First-principles data

N-adsorbed Si(100) (θ = 10.2 N/nm², clean starting surface: p(2×2), buckled dimers), removal of one surface atom as Si(g), cell area 1.18 nm² by rev-vdW-DF2//r2SCAN+rVV10 (remark: not checked against measurements; a rebuilt layer, which a real surface needn't reach; an upper bound) → removal energy (at the easiest site found, with any ligands taken from the surface) 3.88 eV